Formula  System  Functional  Remark  Isotropic ¹¹⁹Sn hyperfine coupling a [MHz]  Axial ¹¹⁹Sn hyperfine coupling b (A∥ = a + 2b) [MHz]
rutile stannic oxide  pair made of an indium substitutional on tin and an antimony substitutional on tin (In_Sn–Sb_Sn), charge +1, spin 1/2, about Cs symmetry, nucleus: Sn with 6 O at 2.07 to 2.08 Å, 3.7 Å from the atom with the most spin  DD-PBE0 on HSE06 geometries  the isotropic part lacks core polarization  12.0  -0.45